Simulation summary

## V5Se4 in I4/m, No. 87
DFT-PBEsol results
electronic density of states near the Fermi level (within about 0.4 eV): 0.714 states/eV per atom

## Ga2GeBi in I-42d, No. 122
DFT-HSE06 results
electronic density of states near the Fermi level (within about 0.4 eV): 0.434 states/eV per atom

## FrCrN2 in Fd-3m, Mo substituting for Cr, 1 in 8
DFT-r2SCAN results
electronic density of states near the Fermi level (within about 0.4 eV): 0.408 states/eV per atom

## YScPt4Al2 in P-6m2, No. 187, Ni at the Al position (NiAl), on 1 of 8 sublattice sites
AM05 results
electronic density of states near the Fermi level (within about 0.4 eV): 0.529 states/eV per atom

## TaW2 in P21/m, No. 11
N12 results
electronic density of states near the Fermi level (within about 0.4 eV): 0.473 states/eV per atom

## Ba2Ga3Si in Fmmm, No. 69
vdW-DF3-opt1 results
electronic density of states near the Fermi level (within about 0.4 eV): 0.516 states/eV per atom

## ordered Hf0.5Ti1.5C in P63/mmc, No. 194, neutral C interstitial (C_i), 48-atom supercell
r²SCAN+SOC results
remark: doubtful: the cells may differ in a second way, such as a distortion that only some of them made, so their differences needn't come from the stated change
electronic density of states near the Fermi level (within about 0.4 eV): 0.541 states/eV per atom

## Ba3Zr2TaO9 in P-3m1, No. 164
v2-sregTM results
electronic density of states near the Fermi level (within about 0.4 eV): 0.189 states/eV per atom

## Ta3WS6Te2 in P1, No. 1, P at the S position (PS) (next to 2 Ta and 1 W), on 1 of 24 sublattice sites
rVV10 results
electronic density of states near the Fermi level (within about 0.4 eV): 0.578 states/eV per atom

## NbPd3 in Pmmn
BEEF-vdW results
electronic density of states near the Fermi level (within about 0.4 eV): 0.639 states/eV per atom

## CaIrO4 in P21/c, No. 14
DFT-PBEsol results
electronic density of states near the Fermi level (within about 0.4 eV): 0.665 states/eV per atom
degree of spin polarisation around EF: 10.04 %
shear modulus (VRH average): 63.01 GPa
modulus of elasticity (Hill average): 163.2 GPa
maximum atom-resolved spin moment: 0.279 μB
Poisson's ratio (Hill): 0.295

## 4Hc-tantalum(IV) selenide, Na at the Ta position (NaTa) (site 1 of 2), on 1 of 12 sublattice sites
optB88-vdW results
remark: doubtful: a label or description may not fit the structure that was computed
electronic density of states near the Fermi level (within about 0.4 eV): 0.577 states/eV per atom

## Pt2CuZn in P4/mmm, No. 123
rSCAN results
electronic density of states near the Fermi level (within about 0.4 eV): 0.503 states/eV per atom

## AuCu5Ga2 in I4/mmm, No. 139, neutral Cu antisite on the Ga site (CuGa), 32-atom supercell
r²SCAN+SOC results
electronic density of states near the Fermi level (within about 0.4 eV): 0.293 states/eV per atom

## UIr2 in Fd-3m
SOGGA results
electronic density of states near the Fermi level (within about 0.4 eV): 1.730 states/eV per atom
degree of spin polarisation around EF: 32.23 %
maximum atom-resolved spin moment: 1.054 μB

## TiCu2Al in Fm-3m
BEEF-vdW results
electronic density of states near the Fermi level (within about 0.4 eV): 0.509 states/eV per atom

## Cu3Au-type VIr3, As at the Ir position (As_Ir), 16.7% As doping
DFT-PBEsol results
electronic density of states near the Fermi level (within about 0.4 eV): 0.823 states/eV per atom
degree of spin polarisation around EF: 31.84 %
net magnetic moment of the simulation cell (spin only): 1.255 μB
maximum atom-resolved spin moment: 0.606 μB

## SrGe2P2 in R-3m, C substituting for P, 1 in 14
rev-vdW-DF2 results
electronic density of states near the Fermi level (within about 0.4 eV): 0.112 states/eV per atom

## nine-layer rhombohedral barium ruthenium trioxide
SOGGA results
electronic density of states near the Fermi level (within about 0.4 eV): 0.605 states/eV per atom

## Sc6As2Te3Se in C2/m, neutral Sc vacancy (next to 2 As, 1 Se and 3 Te), 36-atom cell
DFT-r2SCAN results
electronic density of states near the Fermi level (within about 0.4 eV): 0.450 states/eV per atom

## VNi2Si3 in P-4m2, No. 115, Mo at the vanadium position (Mo_V), on 1 of 4 sublattice sites
r²SCAN-L results
electronic density of states near the Fermi level (within about 0.4 eV): 0.632 states/eV per atom

## Ga2AlN2As in Pm, No. 6
r²SCAN+D4 results
electronic density of states near the Fermi level (within about 0.4 eV): 0.064 states/eV per atom

## Ta2Mo in I4/mmm, No. 139, neutral Ta antisite on the Mo site (TaMo), 27-atom supercell
r²SCAN+SOC results
electronic density of states near the Fermi level (within about 0.4 eV): 0.951 states/eV per atom

## BaSrCoWO6 in F-43m, No. 216, neutral vacancy on the W sublattice (VW), 40-atom supercell
N12 results
remark: not the ground state
electronic density of states near the Fermi level (within about 0.4 eV): 0.330 states/eV per atom
degree of spin polarisation around EF: -62.40 %
net magnetic moment of the simulation cell (spin only): 10.14 μB
maximum atom-resolved spin moment: 1.871 μB

## NiTa2S6, nanosheet
DFT-PBEsol results
remark: doubtful
electronic density of states near the Fermi level (within about 0.4 eV): 0.190 states/eV per atom

## ordered Sn0.1875Si0.3125Ge0.5 in Pm, No. 6
DFT-PBEsol results
electronic density of states near the Fermi level (within about 0.4 eV): 0.084 states/eV per atom

## Sc4RuAg3 in P4/mmm, No. 123, neutral vacancy on the Ag sublattice (VAg) (next to 5 Ag, 1 Ru and 8 Sc), 32-atom supercell
DFT-r2SCAN results
electronic density of states near the Fermi level (within about 0.4 eV): 0.752 states/eV per atom

## La2InGe2 in P4/mbm, No. 127, Ga at the In position (GaIn), on 1 of 6 sublattice sites
HISS results
electronic density of states near the Fermi level (within about 0.4 eV): 0.362 states/eV per atom

## delafossite PdCoO2, W at the Co position (WCo), 14.3% W doping
DFT-PBEsol results
electronic density of states near the Fermi level (within about 0.4 eV): 0.480 states/eV per atom

## Sc4CNS2 in P2/m
HISS results
electronic density of states near the Fermi level (within about 0.4 eV): 0.206 states/eV per atom

## Sc3AuIn2 in P4/mmm
DFT-HSE06 results
electronic density of states near the Fermi level (within about 0.4 eV): 0.589 states/eV per atom

## RuCoCu2 in P4/mmm, No. 123, Ag at the Ru position (AgRu), on 1 of 9 sublattice sites
vdW-DF-cx results
electronic density of states near the Fermi level (within about 0.4 eV): 1.163 states/eV per atom
degree of spin polarisation around EF: -35.76 %
maximum atom-resolved spin moment: 1.740 μB